Computed values

Crystal  Symmetry  Case  Functional  Remark  Result
PdZn3  I4/mmm  neutral Pd vacancy, 36-atom cell, Zn-rich  optPBE-vdW  doubtful: it includes the strain energy of another functional's geometry  ΔEf 0.4 eV
LaRuPdSi2  I-4m2  (100) surface, 12.3 Å film  r2SCAN+SOC  doubtful: it includes the strain energy of another functional's geometry  specific surface energy 1.6 J/m2